Calculations on a complex of added H and an N dangling bond (two Si nearest neighbors) in the vicinity of the Si3N4/Si(001) interface (depth in a-Si3N4 = 3.1 Å, relative to interface 1) with DFT-r2SCAN (remark: one site in one model; a lower structure may be missing; not checked against measurements) yield a passivation reaction energy (negative if exothermic) exchanging atoms with H2 molecules (Fermi level at mid-gap of Si) of -1.37 eV.
With HISS, we obtain for O vacancy with added H near the amorphous Al2O3/amorphous SiO2 interface (depth in a-Al2O3 = 5.2 Å, relative to interface 1) (remark: one site in one model; includes a wider rearrangement of the stack; a lower structure may be missing; the passivant doesn't stay bonded at the defect; its depth differs with its charge; not checked against measurements) a passivation reaction energy (negative if exothermic) exchanging atoms with H2 molecules (Fermi level at mid-gap of amorphous Al2O3) of -1.16 eV.
Calculations on C on Si's site with added H near the interface of nitrided SiO2 on the polar faces of 4H-SiC (0.7 Å into the 4H-SiC from interface 1, the Si face, (0001), of 4H-SiC against nitrided SiO2) with DFT-r2SCAN (remark: one site in one model; the passivant doesn't stay bonded at the defect; not checked against measurements) yield a passivation reaction energy (negative if exothermic) exchanging atoms with H2 molecules (Fermi level at mid-gap of 4H-SiC) of -0.78 eV.
Calculations on an N dangling bond (backed by three Ga) with added H near the interface of Si3N4 on the polar faces of GaN (1.1 Å into the GaN from interface 2, the N face, (000-1), of GaN against Si3N4) with DFT-HSE06 (remark: one site in one model; a lower structure may be missing; not checked against measurements) yield a passivation reaction energy (negative if exothermic) exchanging atoms with H2 molecules (Fermi level at mid-gap of GaN) of -2.43 eV.
With HISS, we obtain for a Ga vacancy holding 2 added H near the Al2O3-on-GaN(0001) interface (interface 1 (Al2O3 on Ga-polar GaN(0001)), 0.8 Å into the GaN) (remark: one site in one model; not checked against measurements) a passivation reaction energy (negative if exothermic) exchanging atoms with H2 molecules (Fermi level at mid-gap of GaN) of -5.29 eV.
With DFT-HSE06, we obtain for a near-interface V_As–H defect at Al2O3 on the cation-terminated In0.5Ga0.5As(001) surface (7.9 Å into In0.5Ga0.5As from interface 1 (cation-terminated top (001) face of In0.5Ga0.5As, in contact with Al2O3)) (remark: one site in one model; not checked against measurements) a passivation reaction energy (negative if exothermic) exchanging atoms with H2 molecules (Fermi level at mid-gap of In0.5Ga0.5As) of -0.06 eV.